Computed values

NaScBi2O6 (R3) / SevenNet-0 (machine-learned potential) / bulk modulus: 85 GPa
BNH$_{5}$Br (Cmc2$_{1}$), keeping the BNH$_{5}$Cl lattice / HLE17 / median energy of optical transitions: 11.06 eV